Computed values

superlattice of alternating (001) layers of perovskite SrTiO3 and BaZrO3, 2:2 cation layers per repeat, no external stress by r²SCAN+rVV10 (remark: not checked against measurements) => energy measured from the phase-separated perovskites 0.5 SrTiO3 + 0.5 BaZrO3 142.0 meV per formula unit